First-principles data

crystal, system, method, remark, interatomic separation r(Ti-Sb) for the 4 Sb atoms closest to Ti [angstrom], Ti–Sb bond-stretching force constant (4 nearest Sb neighbours) [eV/Å²]
zinc-blende aluminum antimonide, "Ti on the Al site (Ti(Al)), charge state -1, 2 unpaired electrons", PBEsol, its small supercell probably lowers the symmetry, 2.70, 5.7